Calculated properties

* C15b Laves phase MgCu4Sn, Bi atom occupying a Sn lattice site (BiSn), substitution level 1/4: PBE substitution energy 0.59 eV
* SiGe(10-10) slab in R-3m, film thickness: 3.4 Å, termination: H: r2SCAN ionization energy 5.43 eV
* niobium disilicide in P3_112: r2SCAN lattice constant a 4.792 Å, lattice constant c 6.578 Å
* SnPb2Si in P3m1: PET-OMAD-S (machine-learned potential) elastic constant C44 14.94 GPa, highest zone-centre vibration of the computed cell 277.9 cm⁻¹, energy of mixing from SnSi3 and SnPb3 in the P3m1 structure 149.8 meV/atom
* Ta2Nb2Se3STe4, two-dimensional structure: PBE+rVV10L (remark: doubtful: it includes the strain energy of another functional's geometry) energy of mixing from TaNbSe2Te2 and TaNbS2Te2 as such sheets -0.737 meV/atom
* InGaSb2 in P3m1, (11-20) surface, 9.1 Å film: PBE surface energy 0.30 J/m2
* ZrTiGe2Si2 in C2: PBEsol lattice constant a 5.017 Å, lattice constant b 8.575 Å, lattice constant c 5.077 Å, β of the conventional cell 119.5 °
* orthorhombic platinum silicide(010) slab in Pnma, 5.5 Å thick layer: PBE density of states within about 0.2 eV of the Fermi level 0.406 states/eV per atom
* TiSi3O8 in C2/m, neutral missing O atom (VO) (site 3 of 3), 36-atom supercell: PBE mean outward shift of the defect site's first shell of neighbours 0.133 Å, largest shift of a host atom 0.181 Å
* WIrO4 in Cmmm, (100) surface, 6.5 Å film: CHGNet 0.3.0 (machine-learned potential) surface energy 0.87 J/m2
* bismuth selenochloride(001) slab in Pnma, 11.7 Å thick layer: PBE electron affinity 4.37 eV
* silver chloride(10-10) slab in P6_3mc, 14.5 Å thick layer: PBEsol theoretical band gap 1.41 eV; vs measured: bulk AgCl (Fm-3m): band gap = 3.2 eV (298 K)
* SiGe3O8 in C2: LDA (remark: doubtful: it includes the strain energy of another functional's geometry) energy of mixing from SiO2 and GeO2 in the P41212 structure 6.668 meV/atom
* NaLiNb2O6 in R3, F atom occupying an O lattice site (FO) (3-fold site), substitution level 1/24: vdW-DF-cx (remark: doubtful: it includes the strain energy of another functional's geometry) substitution energy -0.02 eV
* CoPdAs(001) slab in Pnma, 10.4 Å thick layer: PBEsol work function 4.75 eV
* antifluorite lithium oxide(311) slab, 12.6 Å thick layer: vdW-DF-cx ionization energy 4.08 eV